Calculated properties

DFT (r2SCAN) gives the V(Fe)⁰ defect in Al2FeSi (P63/mmc) a vacancy-induced change in total magnetic moment of 0.00 Bohr magnetons.
r2SCAN+rVV10 gives Zn3CdSrSe5 (P213) a mass per unit volume of 5.31 g/cm^3, a formation energy with respect to competing phases of 83 meV atom⁻¹ and a cohesive energy (E_coh) of 3.22 eV atom⁻¹.
DFT (PBEsol) gives GaHfGe (Cmcm) an incompressibility of 118 GPa.
DFT (r2SCAN) predicts that Ga12O17 (P-1) has a modulus of rigidity (G) of 77 GPa and an E-modulus of 200 GPa.
DFT (r2SCAN) predicts that the (11-20) surface plane of Al9Co2K (P6/mmm) (treated as non-magnetic) has a surface energy γ of 1.37 J/m2.
DFT (r2SCAN) predicts that Co2FeTi (P4/mmm) (treated as non-magnetic) has a V/N of 11.2 A^3/atom.
DFT (r2SCAN) gives the (211) surface plane of AlZn2Hf (P4/mmm) a surface energy γ of 2.00 J/m2.
DFT (r2SCAN) predicts that Mg12TeS11 (P2/m) has a net spin moment of 0.00 Bohr magnetons per atom.